{"formula": "gas-phase reaction cyclo[C(CH2CH3)(SiI3)CHCHCHCH] → cyclo[C(CHCH3)CHCHCHCH] + SiHI3", "xc": "optB88-vdW//PBE0-D3(BJ)", "remark": "the same calculation in ωB97M-V missed its lab check on main-group barriers", "activation enthalpy at 298 K (one step) [kJ mol⁻¹]": 253.4}